DFT results

At the HSEsol level, AsGeMgP (I2_12_12_1) (on the lattice of MgSnPAs) shows a calculated band gap of 1.2 eV.